Computed values

Q: What does r2SCAN with half a core hole give for an O atom (neighbours Ga at 1.83 Å (which has 4 O), Ga at 1.93 Å (5 O), Ga at 2.08 Å (5 O)) in amorphous InGaZnO₄ cooled from the melt at 270 K/ps (pristine, quenched model 5, 1 eV broadening, energies calibrated against the measured ZnO peak) (remark: such values missed their lab check; a learned potential made the glass)?
A: The O K-edge absorption onset at a cross section of 0.25 Mb is 532.41 eV, the O K-edge XAS centroid (528–548 eV) is 539.11 eV, the position of the 1st of 4 absorption peaks at the O K edge is 534.1 eV, the O K-edge XAS peak position (peak 2 of 4) is 536.1 eV, the O K-edge absorption peak energy (3rd of 4 peaks) is 539.6 eV and the oxygen K-edge absorption peak energy (4th of 4 peaks) is 540.9 eV.